DFT results

Q: What does rigid-ion Morse (force field) give for ordered Mg$_{0.5}$Zn$_{0.5}$O (space group P4/mmm, No. 123) (-1.5% uniaxial strain along [110])?
A: The E(ε) − E(0) is 1.721 meV atom⁻¹ and the applied uniaxial stress (σ > 0 for tension) is -4.081 GPa.

Task: estimate the DFT (PBEsol) result for AuAg$_{9}$In$_{2}$ (space group Cmmm, No. 65) (+0.8% uniaxial strain along [100]) (remark: doubtful).
Answer: E(ε) − E(0) 0.388 meV atom⁻¹

Q: What does DFT (PBE) give for spinel CdIn$_{2}$O$_{4}$ (space group Fd-3m, No. 227) (-3% biaxial strain in the (110) plane, other dimensions held)?
A: The E(ε) − E(0) is 25.07 meV atom⁻¹ and the average of the two in-plane principal stresses (tension taken as positive) is -9.771 GPa.

Task: estimate the DFT (PBE) result for SnSiGe2 (space group Pm) (+4.5% shear strain between [001] and [010]).
Answer: E(ε) − E(0) 5.763 meV atom⁻¹ and shear stress σ$_{s}$ 1.611 GPa